First-principles data

We ran r²SCAN on ZnCdSe2 in P3m1 (-3.6% biaxial strain in the (0001) plane) (remark: without LO-TO splitting) and found that its ω_max(Γ) is 218 cm⁻¹.

We ran rVV10 on PbH3Br in Cmc2_1 (at 7.5 GPa) and found that its calculated minimum vertical band gap is 2.390 eV.

When Mn2Mg2S3Se in Cm is calculated with HSE, the minimum first-shell distance around Mn is 2.436 angstrom and the largest Mn–ligand distance in the first coordination shell is 2.531 angstrom.

We ran mBEEF on Au2ClF3 in P-1 (remark: doubtful: it includes the strain energy of another functional's geometry) and found that its E_f is -0.82 eV per atom.

Measurements on Ni2FeS4 (spinel, Fd-3m) find a density of 4.723 g/cm³ (from unit cell). When Ni2FeS4 in C2/m is calculated with GGA-PBEsol, the mass density is 5.385 g/cc, the avg. NN distance r_NN is 2.228 angstrom, the lattice parameter along the a axis is 10.99 angstrom, the cell parameter along the b axis is 3.357 angstrom, the unit cell dimension c is 5.691 angstrom and the conventional unit cell angle β is 117.7 °.

We ran GFN1-xTB (tight binding) on Pt2TiSSe5 in P3m1 (+2% biaxial strain in the (0001) plane) (remark: doubtful: it relaxed to a cell whose proportions differ from the given one's by over 8%) and found that its electronic density of states near the Fermi level (within about 0.2 eV) is 1.215 states/eV per atom, its E(ε) − E(0) is 4.565 meV atom⁻¹ and its average in-plane stress (σ_xx + σ_yy)/2 (tensile > 0) is 1.970 GPa.

We ran M06-SX on γ-CsPbI3 in Pnma (+0.75% biaxial strain in the (001) plane) and found that its calculated electronic band gap is 3.46 eV.

We ran GGA-PBEsol on Zr2Co2Sn in P4/mbm (+1.5% uniaxial strain along [001]) and found that its electronic density of states near the Fermi level (within about 0.2 eV) is 0.867 states/eV per atom, its E(ε) − E(0) is 1.435 meV atom⁻¹ and its σ (uniaxial, tension positive) is 1.663 GPa.

We ran SevenNet-0 (machine-learned potential) on ZnCd5SSe5 in P3m1 (-3% biaxial strain in the (0001) plane) and found that its volume is 27.3 Å^3/atom.

When LuCsCl2Br2 in R3m (at 1.5 GPa) is calculated with rev-vdW-DF2 (remark: doubtful), the average electron effective mass is 1.71 mₑ.

When Co2Fe3Mn2 in Cm (+5.4% shear strain between [010] and [001]) is calculated with HSE12, the electronic density of states near the Fermi level (within about 0.2 eV) is 0.219 states/eV per atom, the electron spin polarization in an energy window around E_F is -15.37 % and the maximum local spin moment is 3.658 μ_B.

We ran GGA-PBEsol on Co3GeSi in Cmcm (-0.8% biaxial strain in the (001) plane) and found that its lattice parameter along the a axis is 2.775 angstrom, its cell parameter along the b axis is 11.53 angstrom, its unit cell dimension c is 7.258 angstrom, its mass density is 7.939 g/cc, its avg. NN distance r_NN is 2.289 angstrom and its minimum first-shell distance around Si is 2.256 angstrom.

We ran LDA on MoTiW2S8 in Pmm2 and found that its electronic density of states near the Fermi level (within about 0.4 eV) is 0.295 states/eV per atom.

We ran rigid-ion Morse (force field) on Al4SiO8 in C2/m (-3.6% biaxial strain in the (001) plane) and found that its E(ε) − E(0) is 25.77 meV atom⁻¹ and its average in-plane stress (σ_xx + σ_yy)/2 (tensile > 0) is -11.48 GPa.

When PbSnAlLiO6 in R3 is calculated with MACE-MPA-0 (machine-learned potential) (remark: without LO-TO splitting), the ω_max(Γ) is 618 cm⁻¹.

We ran SevenNet-l3i5 (machine-learned potential) on B2 TiPt in Pm-3m and found that its E_f is -0.85 eV per atom.